Task: estimate the rev-vdW-DF2 result for NO(ads) on Ru(0001) precovered with cyclopentadienyl (Cp) groups at 1.9 per nm² (surface cell area 1.59 nm²).
Answer: d(N_ads–Ru_surf), shortest 2.02 Å and nitrogen–oxygen bond length in the adsorbate 1.25 Å